| formula | space group | system | method | result |
|---|---|---|---|---|
| BiFe0.25Al0.75O3 | R3c, No. 161 | random substitutional alloy | r2SCAN+U | mean nearest neighbour distances (Fe–O) 2.02 Å; mean nearest neighbour distances (Al–O) 1.94 Å |
| Pb0.938Fe0.062S | Fm-3m, No. 225 | random substitutional alloy | r2SCAN+rVV10 | mean nearest neighbour distances (Pb–S) 2.98 Å; mean nearest neighbour distances (Fe–S) 2.80 Å |
| Y0.762Hf0.238NiAl | P-62m, No. 189 | random substitutional alloy | DFT (r2SCAN) | mean nearest neighbour distances (Y–Ni) 2.85 Å; mean nearest neighbour distances (Y–Al) 3.12 Å; mean nearest neighbour distances (Hf–Ni) 2.74 Å; mean nearest neighbour distances (Hf–Al) 3.05 Å |
| GeSnS (Ge content 50%) | Pnma, No. 62 | random substitutional alloy | r2SCAN+rVV10 | mean nearest neighbour distances (Ge–S) 2.44 Å; mean nearest neighbour distances (Sn–S) 2.64 Å |
| Cu2Cd0.5Zn0.5GeTe4 | I-42m, No. 121 | random substitutional alloy | r2SCAN+rVV10 | mean nearest neighbour distances (Cd–Te) 2.82 Å; mean nearest neighbour distances (Zn–Te) 2.66 Å |
| Ni0.75Co0.25TiO3 | R-3, No. 148 | random substitutional alloy | r2SCAN+U | mean nearest neighbour distances (Ni–O) 2.08 Å; mean nearest neighbour distances (Co–O) 2.11 Å |
| ZnCdTe (Zn content 90%) | P63mc, No. 186 | random substitutional alloy | r2SCAN+rVV10 | mean nearest neighbour distances (Zn–Te) 2.64 Å; mean nearest neighbour distances (Cd–Te) 2.79 Å |
| Y0.75La2.25Ru | Pnma | random alloy | DFT (r2SCAN) | mean nearest neighbour distances (Y–Ru) 2.94 Å; mean nearest neighbour distances (La–Ru) 2.92 Å |
| Bi0.5Sc0.5FeO3 | R3c, No. 161 | random substitutional alloy | r2SCAN+U | mean nearest neighbour distances (Bi–O) 2.35 Å; mean nearest neighbour distances (Sc–O) 2.16 Å |
| WTe1.5Se0.5 | P63/mmc | random alloy | r2SCAN+rVV10 | mean nearest neighbour distances (W–Te) 2.72 Å; mean nearest neighbour distances (W–Se) 2.54 Å |
| Cu1.5Ag1.5PSe4 | Pmn21 | random alloy | DFT (r2SCAN) | mean nearest neighbour distances (Cu–Se) 2.43 Å; mean nearest neighbour distances (Ag–Se) 2.64 Å |
| Pb0.733Ag0.267Se | Fm-3m | random alloy | r2SCAN+rVV10 | mean nearest neighbour distances (Pb–Se) 3.02 Å; mean nearest neighbour distances (Ag–Se) 2.89 Å |
| LaV0.125Sc0.875O3 | Pnma | random alloy | r2SCAN+U | mean nearest neighbour distances (V–O) 2.04 Å; mean nearest neighbour distances (Sc–O) 2.10 Å |
| HgSTe (Te content 11.9%) | P3221, No. 154 | random substitutional alloy | r2SCAN+rVV10 | mean nearest neighbour distances (Hg–S) 2.39 Å; mean nearest neighbour distances (Hg–Te) 2.65 Å |
| SnSTe (Te content 37.5%) | Pnma, No. 62 | random substitutional alloy | r2SCAN+rVV10 | mean nearest neighbour distances (Sn–S) 2.65 Å; mean nearest neighbour distances (Sn–Te) 2.95 Å |
| Cu2SiSe1.5S1.5 | Cc, No. 9 | random substitutional alloy | DFT (r2SCAN) | mean nearest neighbour distances (Cu–Se) 2.41 Å; mean nearest neighbour distances (Cu–S) 2.29 Å; mean nearest neighbour distances (Si–Se) 2.31 Å; mean nearest neighbour distances (Si–S) 2.19 Å |
| Ru0.25Ag0.75 | P63/mmc, No. 194 | random substitutional alloy | DFT (r2SCAN) | mean nearest neighbour distances (Ru–Ru) 2.60 Å; mean nearest neighbour distances (Ru–Ag) 2.92 Å; mean nearest neighbour distances (Ag–Ag) 2.86 Å |
| SrW0.5Mo0.5O4 | I41/a | random alloy | DFT (r2SCAN) | mean nearest neighbour distances (W–O) 1.79 Å; mean nearest neighbour distances (Mo–O) 1.77 Å |
| Hf0.75V0.25N | Fm-3m | random alloy | DFT (r2SCAN) | mean nearest neighbour distances (Hf–N) 2.24 Å; mean nearest neighbour distances (V–N) 2.23 Å |
| Gd0.75Y0.25VO4 | I41/amd | random alloy | DFT (r2SCAN) | mean nearest neighbour distances (Gd–O) 2.40 Å; mean nearest neighbour distances (Y–O) 2.38 Å |
| Ag0.875Cu0.125InSe2 | I-42d | random alloy | r2SCAN+rVV10 | mean nearest neighbour distances (Ag–Se) 2.63 Å; mean nearest neighbour distances (Cu–Se) 2.43 Å |
| (Lu0.25Bi0.75)2Ru2O7 | Fd-3m, No. 227 | random substitutional alloy | DFT (r2SCAN) | mean nearest neighbour distances (Lu–O) 2.39 Å; mean nearest neighbour distances (Bi–O) 2.49 Å |
| La2MgRh0.5Ti0.5O6 | P21/c, No. 14 | random substitutional alloy | DFT (r2SCAN) | mean nearest neighbour distances (Rh–O) 2.00 Å; mean nearest neighbour distances (Ti–O) 1.96 Å |
| Nb0.25Sc0.75B2 | P6/mmm | random alloy | DFT (r2SCAN) | mean nearest neighbour distances (Nb–B) 2.49 Å; mean nearest neighbour distances (Sc–B) 2.50 Å |
| Gd0.75Er0.25VO4 | I41/amd, No. 141 | random substitutional alloy | DFT (r2SCAN) | mean nearest neighbour distances (Gd–O) 2.40 Å; mean nearest neighbour distances (Er–O) 2.35 Å |
| ZnSn(As0.896P0.104)2 | I-42d, No. 122 | random substitutional alloy | r2SCAN+rVV10 | mean nearest neighbour distances (Zn–As) 2.45 Å; mean nearest neighbour distances (Zn–P) 2.37 Å; mean nearest neighbour distances (Sn–As) 2.61 Å; mean nearest neighbour distances (Sn–P) 2.54 Å |
| SrMo0.25Ru0.75O3 | Pm-3m, No. 221 | random substitutional alloy | r2SCAN+U | mean nearest neighbour distances (Mo–O) 1.97 Å; mean nearest neighbour distances (Ru–O) 2.00 Å |
| W0.75V0.25S2 | R3m, No. 160 | random substitutional alloy | r2SCAN+rVV10 | mean nearest neighbour distances (W–S) 2.40 Å; mean nearest neighbour distances (V–S) 2.36 Å |
| IrSbS0.25Te0.75 | P213 | random alloy | DFT (r2SCAN) | mean nearest neighbour distances (Ir–S) 2.59 Å; mean nearest neighbour distances (Ir–Te) 2.66 Å; mean nearest neighbour distances (Sb–S) 2.59 Å; mean nearest neighbour distances (Sb–Te) 2.79 Å |
| Be0.375Zn0.625SiN2 | Pna21, No. 33 | random substitutional alloy | DFT (r2SCAN) | mean nearest neighbour distances (Be–N) 1.84 Å; mean nearest neighbour distances (Zn–N) 2.01 Å |
| Hf0.619Pt0.381Se2 | P-3m1, No. 164 | random substitutional alloy | r2SCAN+rVV10 | mean nearest neighbour distances (Hf–Se) 2.66 Å; mean nearest neighbour distances (Pt–Se) 2.54 Å |
| Ba2YRu0.5Ir0.5O6 | Fm-3m, No. 225 | random substitutional alloy | DFT (r2SCAN) | mean nearest neighbour distances (Ru–O) 1.96 Å; mean nearest neighbour distances (Ir–O) 1.97 Å |